aqueous [SnF4]²⁻ (seesaw, singlet) was studied in ωB97M-V/SMD//B3LYP-D4 with no outer waters, where its smallest Sn–F Wiberg bond index (WBI) equals 0.33 and its maximum Sn–F Wiberg bond index equals 0.44.